DFT results

Formula; Space group; System; Method; Remark; Highest phonon wavenumber at q = 0 (without LO–TO splitting) [1/cm]
Ag₃CaGa₂; Cmmm; +2% biaxial strain in the (001) plane, other dimensions held; HSE06; without LO-TO splitting; 193
Cl₂HY; P6₃/mmc; -; r²SCAN+D3(BJ); without LO-TO splitting; 1251
AgAlP₂SSe₅; P1; -; HSE06+D3; without LO-TO splitting; 546
rhombohedral ZnIn2S4; R3m; +1.5% biaxial strain in the (0001) plane, other dimensions held; rVV10; without LO-TO splitting; 333
Hg3S2Se; Imm2; on the lattice of Cd3S2Se; r²SCAN; without LO-TO splitting; 280
Ta2Li; P21/m; at 5 GPa; CHGNet 0.3.0 (machine-learned potential); "doubtful: it relaxed to a cell whose proportions differ from the given one's by over 8%; without LO-TO splitting"; 406
Mg₈SSeTe₆; Pm; -1% uniaxial strain along [010]; PET-MAD-S 1.6+D3(BJ) (machine-learned potential); without LO-TO splitting; 329
Br₅Cs₂IZr; I4mm; -; PET-MAD-S 1.6 (machine-learned potential); without LO-TO splitting; 224